Relaxed structures from a DFT study of interstitial O near the interface of amorphous HfO2 on amorphous InGaZn4O7

They can include metastable forms and reference structures, such as a clean host or a free molecule. Learned potentials proposed many of the starting structures, and made any amorphous part.

A periodic cell (Ga11Hf40In11O158Zn44), relaxed in r2SCAN:
264
Lattice="11 0 0 0 11 0 0 0 26.5684" pbc="T T T"
O 4.367 8.628 0.122
O 10.896 7.115 0.537
O 2.937 6.472 0.657
In 1.431 2.55 0.847
O 9.681 9.495 0.835
O 6.688 8.935 1.02
Zn 7.259 7.073 1.102
Zn 0.143 10.766 1.068
O 6.18 5.451 1.305
Zn 5.902 1.805 1.48
O 1.241 4.518 1.453
Zn 2.891 8.354 1.522
O 1.871 9.955 1.47
O 5.182 10.993 1.507
In 7.976 10.463 1.653
O 10.871 1.56 2.035
Zn 4.427 5.953 1.953
Zn 3.311 0.087 2.148
Zn 10.093 7.883 2.185
O 7.809 1.428 2.293
O 2.676 1.905 2.384
O 5.405 3.218 2.666
O 8.903 4.084 2.733
Zn 6.948 4.336 2.736
O 8.366 7.112 2.678
Zn 5.46 9.21 2.655
Ga 9.31 2.321 2.812
O 4.32 7.715 2.824
Zn 1.447 5.299 3.178
O 3.486 5.388 3.592
O 0.098 6.624 3.638
O 7.021 9.985 3.635
Zn 0.993 1.9 3.721
In 3.661 3.182 3.801
O 10.017 9.126 3.772
O 4.049 10.377 3.922
In 9.076 5.747 4.127
O 1.618 3.681 4.322
Zn 5.732 0.263 4.438
O 10.005 1.814 4.536
O 2.29 8.269 4.473
O 7.104 4.874 4.635
Ga 3.658 7.008 4.607
Zn 8.175 8.854 4.717
Zn 10.163 10.885 4.734
Ga 0.437 8.16 4.756
O 2.141 1.026 5.04
O 5.027 2.07 5.066
Ga 2.621 10.08 5.137
Zn 6.411 3.333 5.483
O 0.717 9.978 5.504
O 8.239 7.192 5.673
O 5.105 7.39 5.691
Zn 1.04 4.792 5.874
O 10.028 4.952 5.85
Zn 9.651 3.047 6.118
Zn 6.539 6.131 6.1
O 8.878 10.31 6.117
O 2.49 6.065 6.254
O 6.022 10.868 6.408
Ga 1.352 1.471 6.627
O 0.145 7.671 6.552
O 7.826 2.413 6.714
Zn 5.33 9.004 6.734
Zn 4.68 1.309 6.813
Ga 7.733 0.49 6.928
O 0.566 3.104 6.914
O 5.403 4.52 6.88
O 3.346 9.56 6.857
In 9.484 6.582 7.332
Zn 10.588 9.572 7.267
Zn 3.746 5.275 7.513
Zn 2.022 7.647 7.484
O 0.13 0.5 7.645
O 2.93 1.21 7.606
O 7.647 5.545 7.984
O 6.38 8.363 8.339
In 6.658 3.657 8.416
O 5.307 2.055 8.533
Ga 2.697 10.483 8.462
O 7.721 0.315 8.745
Zn 0.683 3.921 8.713
O 9.492 8.46 8.674
O 1.385 9.164 8.682
O 10.666 5.557 8.758
O 3.486 6.948 8.847
O 2.651 4.179 8.918
Zn 3.351 2.378 9.248
Ga 0.254 0.975 9.417
Zn 4.671 8.381 9.437
Zn 5.773 0.543 9.622
In 6.755 6.482 9.617
O 4.208 10.261 9.611
In 7.801 9.375 9.71
O 10.715 2.648 9.832
O 2.021 0.74 9.913
O 5.359 4.925 10.034
In 10.972 8.967 10.271
O 10.109 10.909 10.349
Zn 8.29 1.373 10.426
O 7.401 3.148 10.424
In 3.303 5.55 10.456
Ga 10.307 5.931 10.485
O 8.449 6.143 10.89
O 6.053 8.007 10.858
O 0.589 7.133 11.028
O 4.092 2.113 11.061
O 6.943 10.978 11.085
Zn 5.588 3.381 11.347
O 8.967 8.87 11.462
In 3.314 10.989 11.532
Zn 8.436 4.293 11.651
Zn 10.787 2.647 11.775
O 10.431 4.579 11.759
O 1.573 9.781 11.926
O 2.298 4.606 12.084
O 3.714 6.894 12.128
Zn 2.06 7.952 12.181
Zn 9.43 10.632 12.213
O 9.101 1.61 12.294
Zn 2.749 2.68 12.398
Zn 8.3 7.416 12.533
Ga 5.177 7.962 12.556
O 4.711 9.752 12.594
Zn 6.395 10.78 12.92
O 1.024 1.839 12.987
Zn 0.6 5.436 13.088
O 5.155 4.019 13.165
O 6.547 7.042 13.42
O 3.701 0.946 13.466
O 8.186 4.114 13.575
Zn 3.507 5.14 13.607
Zn 1.038 10.877 13.685
O 6.544 1.614 13.776
O 1.375 7.121 13.784
Ga 8.273 2.278 13.852
O 9.525 6.688 13.89
O 10.198 9.988 13.868
Zn 6.486 5.101 13.973
Zn 10.736 8.137 14.32
O 7.156 9.594 14.282
O 2.962 3.221 14.399
Zn 4.078 10.269 14.595
Hf 4.812 2.244 14.673
O 10.941 4.283 14.654
O 4.51 8.227 14.74
O 2.176 9.739 14.88
Hf 1.145 2.704 14.992
O 9.305 1.536 15.184
Hf 9.277 5.27 15.334
O 3.111 5.77 15.43
Hf 2.571 7.727 15.417
Hf 8.734 10.34 15.363
Hf 6.502 7.853 15.525
O 0.971 0.872 15.613
O 7.255 5.903 15.615
O 4.761 0.694 16.015
O 5.112 3.771 16.038
O 8.456 8.36 16.118
O 8.198 3.775 16.243
O 0.634 7.958 16.154
O 7.527 0.469 16.547
O 10.235 10.013 16.621
O 1.847 3.319 16.822
Hf 1.297 10.28 16.863
O 5.365 6.559 17.021
O 5.868 9.1 17.018
Hf 3.395 4.645 17.11
O 9.806 6.032 17.125
Hf 8.728 2.074 17.217
O 2.887 8.771 17.194
Hf 6.597 4.718 17.375
Hf 10.08 8.038 17.454
Hf 5.834 0.067 17.663
O 1.935 0.69 18.092
O 10.25 3.518 18.068
Hf 4.457 7.921 18.19
O 10.14 1.034 18.303
O 7.233 2.851 18.328
O 2.961 6.219 18.323
Hf 0.903 2.301 18.521
O 4.88 4.262 18.504
O 0.314 9.385 18.643
O 7.678 5.817 18.755
O 8.742 8.649 18.925
O 7.475 0.267 19.013
O 4.714 9.875 18.97
O 5.077 1.484 19.212
O 2.301 3.785 19.249
Hf 9.564 5.105 19.187
O 0.269 6.827 19.329
Hf 9.346 10.595 19.563
O 5.614 7.403 19.833
Hf 4.173 3.22 20.087
Hf 1.829 5.66 20.091
Hf 7.193 1.972 20.305
Hf 7.643 7.659 20.288
O 8.633 3.622 20.377
Hf 1.053 8.758 20.368
O 0.613 1.979 20.522
O 2.736 7.56 20.625
O 2.378 10.298 20.572
Hf 4.339 10.958 20.562
O 10.932 4.659 20.741
O 8.963 1.105 20.851
O 8.955 6.38 20.965
O 5.885 3.395 21.115
O 10.861 10.329 21.052
O 3.319 1.657 21.192
O 3.575 5.005 21.201
O 8.326 9.5 21.289
O 6.146 0.508 21.438
Hf 9.993 2.726 21.568
Hf 4.668 7.35 21.668
Hf 1.569 0.704 21.846
O 4.697 9.423 21.889
O 10.946 7.975 22.058
O 6.688 7.96 22.157
O 1.391 5.926 22.317
Hf 10.211 5.887 22.483
O 7.861 2.522 22.686
O 5.742 5.86 22.658
Hf 6.587 10.012 22.699
Hf 9.872 9.845 22.839
O 10.827 1.141 22.955
O 1.728 3.241 22.956
Hf 6.527 4.036 22.97
O 1.623 9.718 23.019
Hf 2.945 4.672 23.147
O 10.296 3.927 23.2
O 3.559 7.274 23.369
O 8.265 5.453 23.494
Hf 1.526 7.703 23.461
O 4.615 3.469 23.644
O 8.27 10.866 23.559
O 2.354 0.985 23.796
O 8.822 8.235 23.763
Hf 7.079 7.067 24.091
O 5.718 0.598 24.252
Hf 0.54 2.455 24.487
O 10.938 6.716 24.472
O 6.052 8.889 24.506
Hf 7.737 1.453 24.678
O 10.758 9.669 24.732
Hf 4.042 1.875 24.864
Zn 9.123 4.098 24.879
O 2.44 5.668 24.856
O 7.16 3.535 24.981
Hf 1.821 10.421 25.021
O 9.525 2.1 25.116
O 5.577 6.106 25.277
O 2.118 8.396 25.289
Hf 3.882 7.155 25.486
O 2.396 2.906 25.588
Hf 9.815 8.114 25.647
O 10.979 4.095 25.725
O 3.651 0.026 25.774
O 8.112 7.068 25.923
O 0.796 0.878 26.05
Hf 5.542 10.181 26.066
Zn 5.901 4.374 26.245
O 7.312 0.302 26.32
O 5.127 2.579 26.404
Hf 1.059 5.663 26.392

A periodic cell (Ga11Hf40In11O158Zn44), relaxed in r2SCAN:
264
Lattice="11 0 0 0 11 0 0 0 26.5684" pbc="T T T"
O 4.348 8.671 0.194
O 10.965 7.168 0.582
O 2.93 6.535 0.694
In 1.344 2.6 0.812
O 6.764 8.947 0.911
O 9.771 9.506 0.902
Zn 7.356 7.096 1.133
Zn 0.203 10.782 1.154
Zn 6.088 1.823 1.32
O 6.151 5.567 1.327
O 5.289 0.024 1.436
O 1.25 4.545 1.489
Zn 2.897 8.405 1.52
In 8.003 10.465 1.593
Zn 3.508 0.356 1.925
O 10.802 1.606 1.989
Zn 4.411 6.021 2.002
O 1.9 10.008 2.119
Zn 10.153 7.911 2.233
O 7.824 1.413 2.266
O 2.59 1.982 2.436
O 5.482 3.216 2.493
Zn 5.525 9.136 2.535
O 8.902 4.143 2.681
Zn 6.936 4.414 2.709
Ga 9.252 2.377 2.815
O 8.423 7.232 2.789
O 4.214 7.78 2.938
Zn 1.522 5.277 3.197
Zn 0.907 1.827 3.616
O 3.453 5.333 3.627
O 7.075 9.927 3.571
In 3.915 3.144 3.724
O 0.107 6.495 3.692
O 4.058 10.613 3.808
O 10.293 9.164 3.942
Ga 2.37 10.068 4.048
In 9.024 5.716 4.166
Zn 5.842 0.21 4.379
O 1.282 3.61 4.441
O 9.871 1.862 4.528
O 7.081 4.858 4.637
O 2.175 8.343 4.64
Zn 8.226 8.758 4.6
Ga 3.603 6.988 4.692
Ga 0.38 7.92 4.837
Zn 10.138 10.943 4.814
O 1.205 0.316 4.884
O 5.203 1.994 5.016
O 2.413 2.95 5.198
Zn 6.477 3.32 5.544
O 8.273 7.19 5.694
O 5.104 7.32 5.671
O 9.97 4.967 5.93
Zn 0.929 4.833 6.075
Zn 6.535 6.094 6.148
O 8.911 10.278 6.144
Zn 9.602 3.03 6.173
O 2.422 6.082 6.221
O 6.058 10.779 6.357
Ga 1.351 1.443 6.484
O 0.12 7.854 6.627
Zn 4.72 1.227 6.739
Zn 5.386 8.94 6.684
O 7.811 2.365 6.786
Ga 7.722 0.438 6.949
O 5.351 4.448 6.895
O 0.467 3.017 6.956
O 2.914 0.974 7.317
In 9.427 6.599 7.39
O 3.542 9.146 7.363
Zn 10.394 9.557 7.448
O 0.118 0.413 7.522
Zn 3.687 5.219 7.495
Zn 2.099 7.726 7.546
O 7.614 5.489 7.987
O 6.418 8.275 8.309
O 5.23 1.968 8.502
In 6.571 3.616 8.453
Ga 2.719 10.424 8.481
O 10.686 5.552 8.746
O 7.689 0.238 8.759
Zn 0.641 3.861 8.754
O 9.421 8.385 8.768
O 1.296 9.206 8.764
O 2.609 4.092 8.895
O 3.46 6.803 8.879
Zn 3.337 2.312 9.21
Zn 4.593 8.391 9.207
Ga 0.247 0.923 9.304
In 6.706 6.45 9.602
Zn 5.764 0.527 9.671
O 4.211 10.278 9.728
O 2.041 0.802 9.781
O 10.641 2.566 9.797
In 7.709 9.316 9.782
O 5.356 4.862 10.059
O 10.115 10.913 10.33
Zn 8.334 1.343 10.389
O 7.381 3.09 10.421
In 10.945 8.961 10.362
In 3.295 5.468 10.47
Ga 10.288 5.922 10.473
O 6.035 8.022 10.796
O 8.426 6.124 10.88
O 4.076 2.106 11.066
O 0.544 7.113 11.097
O 6.961 10.981 11.126
Zn 5.594 3.331 11.392
O 8.953 8.877 11.504
Zn 8.429 4.26 11.625
In 3.326 10.991 11.555
Zn 10.791 2.603 11.741
O 10.425 4.541 11.719
O 1.585 9.788 11.931
O 2.276 4.594 12.098
O 3.724 6.863 12.14
Zn 2.086 7.946 12.181
Zn 9.388 10.651 12.22
O 9.098 1.615 12.298
Zn 2.748 2.675 12.412
Zn 8.302 7.386 12.535
Ga 5.189 7.957 12.471
O 4.706 9.726 12.643
Zn 6.373 10.785 12.949
O 1.021 1.832 12.987
Zn 0.561 5.457 13.065
O 5.146 4.019 13.183
O 6.529 7.06 13.403
O 3.711 0.944 13.482
O 8.181 4.125 13.562
Zn 3.495 5.155 13.613
Zn 1.036 10.882 13.699
O 6.541 1.626 13.788
Ga 8.272 2.29 13.85
O 1.384 7.131 13.789
O 9.544 6.682 13.879
O 10.197 9.998 13.867
Zn 6.484 5.114 13.959
Zn 10.743 8.147 14.313
O 7.143 9.604 14.309
O 2.957 3.224 14.411
Zn 4.078 10.26 14.622
Hf 4.806 2.245 14.686
O 10.931 4.293 14.651
O 4.496 8.232 14.829
O 2.166 9.749 14.903
Hf 1.138 2.716 14.99
O 9.303 1.55 15.184
Hf 9.274 5.281 15.339
O 3.102 5.771 15.445
Hf 2.565 7.73 15.435
Hf 8.735 10.351 15.363
Hf 6.486 7.866 15.518
O 0.966 0.889 15.628
O 7.249 5.916 15.602
O 4.765 0.697 16.035
O 5.106 3.773 16.054
O 8.465 8.363 16.107
O 8.195 3.788 16.244
O 0.622 7.97 16.16
O 7.534 0.478 16.556
O 10.228 10.032 16.63
O 1.838 3.333 16.829
Hf 1.292 10.289 16.873
O 5.368 6.55 17.043
O 5.891 9.097 17.043
Hf 3.397 4.647 17.115
O 9.805 6.041 17.135
Hf 8.733 2.085 17.214
O 2.872 8.774 17.224
Hf 6.592 4.728 17.375
Hf 10.062 8.055 17.444
Hf 5.845 0.067 17.669
O 1.935 0.701 18.1
O 10.25 3.53 18.075
Hf 4.459 7.927 18.195
O 10.141 1.048 18.309
O 7.239 2.853 18.333
O 2.964 6.217 18.336
Hf 0.908 2.314 18.516
O 4.884 4.261 18.517
O 0.297 9.395 18.653
O 7.677 5.818 18.76
O 8.732 8.657 18.925
O 7.48 0.265 19.023
O 4.722 9.879 18.977
O 5.092 1.49 19.23
Hf 9.559 5.113 19.191
O 2.307 3.785 19.267
O 0.293 6.841 19.364
Hf 9.354 10.6 19.555
O 5.614 7.409 19.845
Hf 4.186 3.227 20.1
Hf 1.85 5.668 20.098
Hf 7.195 1.971 20.304
Hf 7.642 7.667 20.291
O 8.633 3.629 20.384
Hf 1.05 8.748 20.37
O 0.609 1.993 20.525
O 2.381 10.296 20.538
O 2.746 7.569 20.63
Hf 4.344 10.959 20.564
O 10.927 4.666 20.764
O 8.97 1.105 20.854
O 8.972 6.396 20.947
O 5.897 3.396 21.132
O 10.862 10.325 21.056
O 3.315 1.655 21.187
O 3.6 5.036 21.203
O 8.328 9.497 21.296
O 6.152 0.504 21.45
Hf 9.986 2.728 21.574
Hf 4.675 7.354 21.678
Hf 1.566 0.694 21.804
O 4.694 9.425 21.899
O 10.93 7.973 22.088
O 6.695 7.954 22.171
O 1.404 5.949 22.34
Hf 10.223 5.88 22.46
O 7.883 2.527 22.693
O 5.722 5.859 22.693
Hf 6.573 10.013 22.716
Hf 9.849 9.848 22.832
O 10.85 1.151 22.95
O 1.779 3.319 22.982
Hf 6.556 4.05 22.984
O 1.66 9.708 22.973
O 10.322 3.922 23.226
Hf 3.014 4.735 23.166
O 8.282 5.474 23.443
O 3.55 7.273 23.383
Hf 1.519 7.717 23.476
O 4.638 3.473 23.649
O 8.263 10.877 23.555
O 2.349 1.014 23.764
O 8.805 8.27 23.81
Hf 7.102 7.054 24.113
O 5.704 0.566 24.263
Hf 0.573 2.498 24.441
O 10.963 6.718 24.526
O 6.001 8.845 24.518
Hf 7.797 1.501 24.657
O 10.786 9.654 24.705
Hf 4.057 1.884 24.861
Zn 9.157 4.132 24.921
O 2.492 5.684 24.912
Hf 1.823 10.445 24.944
O 7.203 3.575 24.997
O 9.583 2.08 25.115
O 5.58 6.127 25.295
O 2.142 8.448 25.306
Hf 3.913 7.202 25.502
O 2.385 2.876 25.599
Hf 9.841 8.109 25.663
O 3.622 0.031 25.819
O 0.014 4.092 25.773
O 8.197 6.981 25.926
Hf 5.575 10.189 26.05
O 0.865 0.784 26.149
O 7.34 0.351 26.292
Zn 5.906 4.411 26.281
O 5.125 2.604 26.358
Hf 1.085 5.696 26.411

A periodic cell (Ga11Hf40In11O158Zn44, charge -1, net moment 1 μB), relaxed in r2SCAN:
264
Lattice="11 0 0 0 11 0 0 0 26.5684" pbc="T T T"
O 4.372 8.61 0.158
O 10.934 7.105 0.535
O 2.943 6.464 0.661
In 1.469 2.493 0.89
O 6.748 8.955 0.937
O 9.709 9.476 0.878
Zn 7.317 7.095 1.124
Zn 0.157 10.758 1.083
O 6.153 5.538 1.309
O 1.284 4.477 1.401
Zn 5.863 1.803 1.478
Zn 2.869 8.343 1.501
O 1.877 9.957 1.515
O 5.156 10.978 1.531
In 7.978 10.499 1.591
O 10.83 1.541 2.024
Zn 4.386 5.921 2.003
Zn 3.325 0.064 2.215
Zn 10.153 7.899 2.182
O 7.765 1.443 2.275
Zn 5.513 9.103 2.539
O 2.611 1.876 2.553
O 5.316 3.3 2.55
O 8.87 4.105 2.678
Zn 6.901 4.358 2.702
Ga 9.272 2.339 2.797
O 8.408 7.223 2.785
O 4.234 7.724 2.899
Zn 1.418 5.251 3.116
O 3.369 5.336 3.639
O 0.073 6.576 3.604
O 7.063 9.916 3.574
Zn 0.947 1.798 3.726
In 3.786 3.138 3.873
O 10.23 9.191 3.928
O 4.033 10.542 4.035
In 9.059 5.679 4.139
O 0.966 3.692 4.184
Zn 5.864 0.188 4.414
Zn 8.221 8.637 4.417
O 9.838 1.821 4.529
O 2.182 8.336 4.541
O 7.082 4.903 4.61
Ga 3.572 6.975 4.65
Ga 0.39 7.979 4.769
Zn 10.173 10.932 4.796
O 5.275 1.987 5.009
O 1.288 0.289 5.079
Ga 2.734 10.007 5.164
O 2.561 2.906 5.543
Zn 6.49 3.361 5.508
O 8.266 7.204 5.685
O 5.031 7.363 5.717
Zn 1.068 4.613 5.924
O 10.018 4.99 5.915
Zn 9.598 3.056 6.108
Zn 6.529 6.151 6.102
O 2.395 6.075 6.245
O 8.984 10.428 6.227
O 6.052 10.799 6.428
Ga 1.463 1.546 6.532
O 0.127 7.946 6.582
Zn 5.349 8.967 6.748
Zn 4.757 1.339 6.754
O 7.809 2.428 6.799
O 5.399 4.497 6.879
O 3.253 9.451 6.885
Ga 7.716 0.506 6.973
O 0.372 2.961 7.015
In 9.485 6.601 7.335
Zn 3.704 5.211 7.438
Zn 10.334 9.61 7.415
O 2.998 1.105 7.485
Zn 2.038 7.65 7.546
O 0.462 0.247 7.685
O 7.655 5.541 8.004
In 6.64 3.66 8.43
O 6.358 8.341 8.355
O 5.304 2.035 8.52
Ga 2.589 10.47 8.452
Zn 0.634 3.905 8.73
O 7.719 0.281 8.784
O 10.717 5.611 8.76
O 3.538 6.869 8.828
O 9.443 8.413 8.758
O 2.617 4.13 8.883
O 1.524 9.005 8.924
Zn 3.361 2.34 9.199
Ga 0.271 0.955 9.384
Zn 4.621 8.374 9.435
Zn 5.739 0.524 9.621
In 6.726 6.474 9.609
O 4.179 10.254 9.585
O 10.658 2.599 9.811
In 7.731 9.351 9.785
O 2.05 0.796 9.892
O 5.366 4.895 10.052
In 10.97 8.949 10.335
O 10.14 10.895 10.349
Zn 8.274 1.363 10.431
O 7.395 3.134 10.434
In 3.312 5.501 10.429
Ga 10.275 5.933 10.482
O 8.426 6.142 10.898
O 6.046 8.01 10.858
O 4.097 2.11 11.047
O 6.903 10.988 11.106
O 0.507 7.117 11.156
Zn 5.592 3.354 11.364
O 8.941 8.889 11.503
In 3.324 10.983 11.514
Zn 8.422 4.286 11.65
O 10.416 4.552 11.728
Zn 10.774 2.622 11.756
O 1.584 9.791 11.956
O 2.289 4.599 12.062
O 3.715 6.88 12.106
Zn 2.077 7.952 12.185
Zn 9.436 10.644 12.225
O 9.088 1.6 12.3
Zn 2.741 2.67 12.376
Zn 8.299 7.408 12.55
Ga 5.17 7.951 12.558
O 4.698 9.736 12.598
Zn 6.373 10.779 12.941
O 1.015 1.834 12.973
Zn 0.575 5.461 13.052
O 5.147 4.015 13.172
O 6.542 7.036 13.423
O 3.705 0.942 13.458
O 8.181 4.111 13.575
Zn 3.485 5.135 13.597
Zn 1.052 10.87 13.689
O 6.539 1.618 13.787
O 1.397 7.12 13.798
Ga 8.269 2.276 13.862
O 9.538 6.68 13.891
O 10.204 9.98 13.875
Zn 6.478 5.095 13.977
Zn 10.752 8.132 14.323
O 7.149 9.591 14.29
O 2.947 3.218 14.383
O 10.936 4.285 14.634
Zn 4.073 10.266 14.597
Hf 4.797 2.241 14.668
O 4.509 8.215 14.746
O 2.181 9.73 14.898
Hf 1.133 2.701 14.975
O 9.311 1.534 15.186
Hf 9.278 5.263 15.336
O 3.112 5.758 15.432
Hf 2.579 7.716 15.437
Hf 8.736 10.332 15.364
Hf 6.498 7.849 15.531
O 0.976 0.865 15.601
O 7.256 5.897 15.613
O 4.759 0.694 16.019
O 5.096 3.765 16.039
O 8.46 8.354 16.116
O 8.195 3.764 16.238
O 0.638 7.958 16.164
O 7.527 0.466 16.541
O 10.235 10.01 16.625
O 1.835 3.312 16.807
Hf 1.298 10.279 16.863
O 5.371 6.568 17.022
O 5.869 9.104 17.02
Hf 3.386 4.633 17.112
O 9.811 6.031 17.121
Hf 8.724 2.067 17.225
O 2.89 8.775 17.21
Hf 6.595 4.712 17.374
Hf 10.082 8.038 17.462
Hf 5.837 0.072 17.664
O 1.937 0.695 18.085
O 10.248 3.517 18.059
Hf 4.463 7.924 18.199
O 10.146 1.034 18.302
O 7.231 2.853 18.331
O 2.963 6.222 18.312
Hf 0.903 2.303 18.514
O 4.879 4.265 18.502
O 7.676 5.799 18.738
O 0.309 9.394 18.651
O 8.733 8.657 18.918
O 7.486 0.282 19.008
O 4.722 9.879 18.973
O 5.076 1.486 19.209
O 2.305 3.792 19.224
Hf 9.557 5.105 19.181
O 0.276 6.841 19.32
Hf 9.351 10.597 19.567
O 5.628 7.417 19.838
Hf 4.178 3.223 20.086
Hf 1.832 5.666 20.083
Hf 7.197 1.979 20.321
Hf 7.65 7.69 20.311
O 8.643 3.625 20.372
Hf 1.055 8.763 20.374
O 0.624 1.988 20.519
O 2.745 7.565 20.613
O 2.38 10.304 20.565
Hf 4.34 10.965 20.561
O 10.939 4.665 20.729
O 8.972 1.108 20.851
O 8.967 6.393 20.938
O 5.885 3.407 21.11
O 10.866 10.336 21.058
O 3.319 1.663 21.193
O 3.566 4.997 21.186
O 8.34 9.503 21.285
O 6.148 0.508 21.432
Hf 10.003 2.73 21.567
Hf 4.674 7.368 21.675
Hf 1.569 0.704 21.849
O 4.688 9.437 21.896
O 10.944 7.979 22.059
O 6.689 7.982 22.174
O 1.397 5.933 22.309
Hf 10.209 5.886 22.47
O 5.727 5.869 22.638
O 7.84 2.526 22.665
Hf 6.56 10.038 22.738
Hf 9.864 9.859 22.849
O 10.828 1.147 22.948
O 1.728 3.252 22.981
Hf 6.532 4.056 22.978
O 1.632 9.714 23.013
Hf 2.956 4.674 23.138
O 10.284 3.934 23.188
O 8.26 5.481 23.443
O 3.559 7.283 23.368
Hf 1.53 7.705 23.459
O 4.614 3.467 23.637
O 8.265 10.884 23.55
O 2.343 0.984 23.795
O 8.817 8.261 23.785
Hf 7.09 7.068 24.105
O 5.711 0.576 24.227
Hf 0.532 2.452 24.505
O 10.944 6.715 24.466
O 6.025 8.875 24.521
Hf 7.741 1.492 24.667
O 10.763 9.668 24.736
Hf 4.047 1.874 24.866
Zn 9.125 4.129 24.887
O 2.463 5.664 24.851
O 7.174 3.567 24.974
Hf 1.828 10.418 25.017
O 9.533 2.079 25.105
O 5.581 6.098 25.252
O 2.126 8.394 25.29
Hf 3.901 7.158 25.492
O 2.388 2.883 25.618
Hf 9.831 8.096 25.65
O 10.965 4.107 25.702
O 3.652 0.012 25.767
O 8.165 7.006 25.918
O 0.807 0.862 26.069
Hf 5.544 10.171 26.09
O 7.297 0.335 26.296
Zn 5.901 4.385 26.277
O 5.125 2.571 26.376
Hf 1.075 5.644 26.366
